{"formula": "ordered Ta₀.₅Nb₀.₅C", "sg": "Pmma, orthorhombic", "case": "Nb_Ta (q = 0) center, 32-atom cell", "xc": "r2SCAN", "density of states within about 0.4 eV of the Fermi energy [states/eV per atom]": 0.370}
{"formula": "tungsten hafnium selenide WHf₃Se₈", "sg": "Pmm2, orthorhombic", "xc": "rev-vdW-DF2", "ΔHf [eV/atom]": -1.0}